* Zr3SeS5 (space group P31m): r²SCAN electronic permittivity 8.49
* LiErSe2 (space group R-3m): r²SCAN electronic permittivity 6.03, lowest optical vibration at Γ 119 cm⁻¹, highest vibration at Γ, with the longitudinal shift 319 cm⁻¹, mean frequency of the polar vibrations 145 cm⁻¹
* Sb2OSeS (space group No. 2): HSE06+D3 electronic permittivity 9.32, lowest optical vibration at Γ 43 cm⁻¹, highest vibration at Γ, with the longitudinal shift 646 cm⁻¹, birefringence within the layers 0.460
* WMoO6 (space group No. 2): r²SCAN electronic permittivity 5.40, lowest optical vibration at Γ 54 cm⁻¹, highest vibration at Γ, with the longitudinal shift 1050 cm⁻¹, mean frequency of the polar vibrations 167 cm⁻¹
* LiGaAl3P3S2 (space group Cmc21): r2SCANh electronic permittivity 5.86, lowest optical vibration at Γ 53 cm⁻¹, highest vibration at Γ, with the longitudinal shift 502 cm⁻¹
* chalcopyrite lithium indium telluride (space group No. 122): r²SCAN electronic permittivity 6.45
* Cu2Ti2SnO8 (space group No. 12): HSE06, on the structure from r2SCAN+U electronic permittivity 4.56
* Zn(NH2)F (space group No. 33): r²SCAN electronic permittivity 2.66, lowest optical vibration at Γ 66 cm⁻¹, highest vibration at Γ, with the longitudinal shift 3501 cm⁻¹, mean frequency of the polar vibrations 170 cm⁻¹
* ScNb3O6 (space group No. 167): HSE06 electronic permittivity 8.74, lowest optical vibration at Γ 85 cm⁻¹, highest vibration at Γ, with the longitudinal shift 742 cm⁻¹
* NiTa2O6 (nickel tantalate) (space group No. 136): HSE06, on the structure from r2SCAN+U electronic permittivity 4.81
* AgTeO3 (space group No. 11): r²SCAN electronic permittivity 5.03, lowest optical vibration at Γ 17 cm⁻¹, highest vibration at Γ, with the longitudinal shift 771 cm⁻¹
* Ba2TiTa2O6(BO3)2 (space group No. 148): r2SCANh electronic permittivity 3.70, lowest optical vibration at Γ 48 cm⁻¹, highest vibration at Γ, with the longitudinal shift 1291 cm⁻¹